First-principles data

Q: What does r²SCAN give for an In atom (neighbours O at 2.11, 2.12, 2.16, 2.22 and 2.29 Å; nearest metal In at 3.28 Å; 5.09 Å from the defect) at an O vacancy (charge +1; the missing O was bonded to 2 In and 1 Ga; nearest metals Ga at 1.9 Å, In at 2.7 Å, Ga at 3.0 Å, Ga at 3.2 Å and In at 3.2 Å) in amorphous In-Ga oxide (In:Ga = 1:2) (remark: not checked against measurements; a learned potential made the glass; it may ionize in a larger cell; this method's Ga and In couplings were 30 to 70% too small in two measured radicals; the isotropic part lacks core polarization; this form is never the stable one in HSE06)?
A: The ¹¹⁵In Fermi contact hyperfine coupling is 206 MHz, the principal value of A(¹¹⁵In) with the smallest magnitude is 204 MHz, the ¹¹⁵In HFCC (intermediate-magnitude principal component) is 205 MHz and the largest-magnitude principal value of the ¹¹⁵In hyperfine tensor is 207 MHz.

Task: estimate the r²SCAN result for the Si-substituted Σ5 (310)[001] STGB (Ni site) of CsCl-type NiAl (with 3.86 solute atoms per square nanometre) (remark: the solute changed the boundary's structure).
Answer: shortest Si-Ni contact 2.28 Å, shortest Si-Al contact 2.41 Å and segregation-induced normal expansion of the grain boundary, relative to the undecorated boundary 0.20 Å

Task: estimate the ωB97M-V//r2SCAN+rVV10 result for the reaction O-Hf(NEtMe)3* + H2Se → O-Hf(NEtMe)2(SeH)* + HNEtMe (co-reactant's ligand exchange; following O-H* + Hf(NEtMe)4 → O-Hf(NEtMe)3* + HNEtMe; the grafted Hf is bonded to one O and one OH of the surface) on hydroxylated α-cristobalite SiO2(101) with 4.9 single silanols per nm² (1.63 nm² supercell) (remark: not checked against measurements; includes a rearrangement after desorption; other bonds change too).
Answer: energy of desorption of the gaseous product -0.51 eV

Task: estimate the r2SCAN with HSE06 band edges + a polaron self-interaction correction result for the point defect Er_Hf in m-HfO2 (dopant-favourable growth limit, (Δμ_Er, Δμ_Hf) = (-8.1, -9.21) eV with respect to the elements) (remark: the guest's 4f shell is frozen; not checked against measurements).
Answer: defect formation energy at the valence band maximum (q = 0) 1.87 eV

Q: What does r²SCAN give for a Ga atom (bonded to 4 O; 3.13 Å from the defect) at an O vacancy holding one H (charge -1; as H on metal; the missing O was bonded to 1 In, 1 Ga and 2 Zn; nearest metals Ga at 1.9 Å, Zn at 2.1 Å, In at 2.3 Å, Ga at 2.4 Å and Zn at 2.5 Å) in amorphous InGaZnO4 (cooled at 270 K/ps) (remark: such values missed their lab check; a learned potential made the glass; metals trap two of the electrons, and in HSE06 such forms are almost never as stable as charge +1; the sign means little, as η is near 1)?
A: The ⁷¹Ga C_Q is -19.3 MHz and the η (EFG) is 0.95.

Task: estimate the r2SCAN+rVV10 result for a shorted Hf0.5Zr0.5O2 FeCAP (Pca21 phase, (001) orientation) with RhAl(110) on both sides (8 cation planes thick, ordered alloy, CsCl-type RhAl strained to fit the film, abrupt single-domain model, polarization counted from cubic fluorite, polarized from bottom to top, with one O moved from the film's outermost layer into the electrode at the top interface, one per 79 Å², neutral cell, planes counted from the interface that the polarization points away from) (remark: not checked against measurements; an electrode reconstructed; the defect is spread over several sites).
Answer: defect-induced band shift in cation layer 1 with respect to the Fermi level -0.05 eV, defect-induced band shift in cation layer 2 with respect to the Fermi level -0.09 eV, defect-induced band shift in cation layer 3 with respect to the Fermi level -0.13 eV, defect-induced band shift in cation layer 4 with respect to the Fermi level -0.15 eV, defect-induced band shift in cation layer 5 with respect to the Fermi level -0.18 eV and defect-induced band shift in cation layer 6 with respect to the Fermi level -0.22 eV

Q: What does ωB97M-V//ωB97X-D3(BJ) give for the gas-phase dissociative electron attachment e⁻ + SbCl2(SMe) → SbCl(SMe) + Cl⁻ (remark: not checked against measurements)?
A: The thermodynamic threshold (T = 0 K) is -0.20 eV.

Task: estimate the r²SCAN result for a free-standing 1.21 nm thick (110) film of cubic Rh (space group Fm-3m) (9-atomic-layer slab, ordered O adsorption on the top side at a coverage of 9.8 × 10¹⁴ atoms/cm², conduction along [001] at 300 K) (remark: not checked against measurements; magnetic here, unlike the bulk, perhaps spuriously; functionals differ widely on its moments; another spin state competes).
Answer: conductance per unit width in the ballistic limit (Fermi energy shifted by -0.2 eV) 18.5 G₀/nm, conductance per unit width in the ballistic limit (Fermi energy shifted by -0.1 eV) 18.2 G₀/nm, conductance per unit width in the ballistic limit (Fermi energy shifted by +0.1 eV) 18.2 G₀/nm and conductance per unit width in the ballistic limit (Fermi energy shifted by +0.2 eV) 18.4 G₀/nm

Task: estimate the HSE06 ΔSCF on r2SCAN+rVV10 geometries result for a C atom (bonded to 3 H and Al) of gaseous dichloro(methyl)aluminium (AlMeCl2) (isolated molecule) (remark: its lab check passed, but lacked some of these elements).
Answer: carbon 1s ionisation energy referred to the vacuum level and calibrated against one measured line 290.42 eV and C 1s binding energy shift relative to C bonded to 4 H in gas-phase CH4 -0.42 eV

Q: What does r²SCAN give for vacancy-mediated Pd diffusion in tetragonal Al3Ti (space group I4/mmm) (substituting for Al, as a complex with a vacant Al site)?
A: The QTAIM (Bader) net atomic charge of Pd at the saddle point is -1.47 e, the transition-state palladium magnetic moment is 0.0 μ_B, the relaxation volume at the saddle point is -3.4 Å3, the shortest Pd-Al interatomic distance at the saddle point is 2.58 Å and the shortest Pd-Ti interatomic distance at the saddle point is 2.65 Å.

Q: What does LC-ωPBE-D3(BJ)/SMD//B3LYP-D4 give for the aqueous oxidation of the Si-Si bond of SiH2(OH)-Si(SiH3)2GeH3 (a cluster model of SiGe) by HO2⁻ (explicit solvation by 3 extra waters, 1 molar etchant, oxidation in more than one elementary step) (remark: this method missed its lab check; the change with temperature is unreliable)?
A: The log10 of the per-bond transition state theory rate in s⁻¹ at 80 °C in 1 M etchant is 6.3.

Q: What does r2SCAN+rVV10 give for the reaction O-H* + Hf(NMe2)4 → O-Hf(NMe2)3* + HNMe2 (first ligand exchange) on Ge(100)-(2×1), with one OH and one H on each dimer, and every OH on the same side of the row (1.28 nm² cell)?
A: The change in the pre-reaction adsorption energy on including ZPE is 0.00 eV and the difference in zero-point energy between the separated products and the separated reactants (products minus reactants) is 0.03 eV.

Task: estimate the PBEsol at r2SCAN's lattice result for the (N_O + Na_Mg) complex in cubic MgO (space group Fm-3m) (charge +3, C1 symmetry, local vibrational mode: the highest of 3) (remark: its lab check passed, but had no case like this).
Answer: ν_harm 976 1/cm

Q: What does ωB97M(2) with measured sublimation enthalpies give for the reaction Ru(MeCp)2(g) + 6 N2H4(g) → Ru(s) + 12 HCN(g) + 13 H2(g) (remark: the same calculation in ωB97M-V missed its lab check)?
A: The heat of reaction at 298 K (ΔH) is 9.77 eV.

Task: estimate the r²SCAN result for As on Si's site next to interstitial O in 4H-SiC (space group P63mc) (4H polytype, charge +1, C1 symmetry, atom: the defect's O, with 1 C and 2 Si as neighbours).
Answer: highest single-atom vibrational wavenumber with all other atoms frozen 1077 1/cm, single-atom vibrational frequency along the axis of intermediate stiffness with all other atoms frozen 488 1/cm and single-atom vibrational frequency in the softest direction with all other atoms frozen 252 1/cm

Task: estimate the r2SCAN+rVV10 result for a substrate-free ZrO2 film 8 cation layers thick, cut parallel to the (011) plane of the monoclinic P21/c crystal (+3% equibiaxial strain, adsorbate-free) (remark: not checked against measurements).
Answer: specific surface energy (mean of both faces, relative to the equally strained crystal) 1.67 J m-2, energy with respect to strain-free monoclinic bulk (P21/c) 579.4 meV per cation, parent-crystal energy at the film's strain, referenced to the bulk monoclinic P21/c phase at zero strain 55.4 meV per cation and vacuum-level difference ΔE_vac between the two sides (absolute value) 0.00 eV